Simulation summary

According to r2SCAN+rVV10, a 4-atom Al cluster on monolayer 1T-SnS2 (lowest heaped or upright form) has a closest Al···Al contact within the cluster of 2.59 Å, a shortest interatomic distance to S in the surface of 2.27 Å, a Bader net charge on the supported cluster (positive = electron-deficient) of 4.84 e, a cluster net spin magnetic moment from Hirshfeld analysis of 0.0 μ_B and a cluster–substrate binding energy excluding the relaxation of the detached cluster (positive = bound) of 5.46 eV. According to r2SCAN+rVV10, a 2-atom Al cluster on bare TiC(100) (lowest flat-lying form) has a closest Al···Al contact within the cluster of 2.58 Å, a shortest interatomic distance to C in the surface of 1.95 Å, a cluster net spin magnetic moment from Hirshfeld analysis of 1.4 μ_B and a cluster–substrate binding energy excluding the relaxation of the detached cluster (positive = bound) of 4.59 eV.